Calculated properties

Crystal; System; Theory; Remark; Quadrupole coupling C_Q of ¹⁷O [MHz]
amorphous InGaZnO4 of low density (5.53 g/cm³); "O atom (bonded to 2 Ga and 1 Zn; 3.17 Å from the defect) (the lower in coupling of 2 such) at an O vacancy (charge +2; the missing O was bonded to 1 In and 2 Ga; nearest metals In at 2.3 Å, Ga at 2.5 Å, Zn at 2.9 Å, Ga at 3.1 Å and Ga at 3.5 Å)"; LAK on r2SCAN geometries; "such values missed their lab check; a learned potential made the glass"; 4.76
amorphous In-Ga-Zn-O (In:Ga:Zn = 1:3:6); O atom (bonded to 2 In, 1 Ga and 1 Zn at 1.85 to 2.32 Å), non-defective cell, melt-quench realization 1; r2SCAN with semicore states; "such values missed their lab check; a learned potential made the glass"; 2.26
amorphous In-Ga-Zn-O (In:Ga:Zn = 2:1:1); O atom (bonded to 2 In, 1 Ga and 1 Zn at 1.93 to 2.42 Å), non-defective cell, melt-quench realization 4; HSE06 on r2SCAN geometries; "such values missed their lab check; a learned potential made the glass"; -2.11
amorphous In-Ga-Zn-O (In:Ga:Zn = 5:1:6); "O atom (bonded to 2 In and 2 Zn; 2.66 Å from the defect) at an O vacancy holding one H (charge -1; as H on metal; the missing O was bonded to 2 In and 2 Zn; nearest metals Zn at 1.8 Å, In at 2.0 Å, Zn at 2.3 Å, In at 2.7 Å and In at 3.7 Å)"; LAK on r2SCAN geometries; "such values missed their lab check; a learned potential made the glass; it may ionize in a larger cell; metals trap two of the electrons, and in HSE06 such forms are almost never as stable as charge +1"; -2.51